DFT results

According to HSE06 hybrid DFT, monoclinic V2Ti2LiO6 (space group C2/m, #12) has a net spin moment of 0.0 μB per atom.

At the DFT-LDA level, tetragonal silica (SiO2) (space group I-42d, #122) shows a net spin moment of 0.0 μB per atom.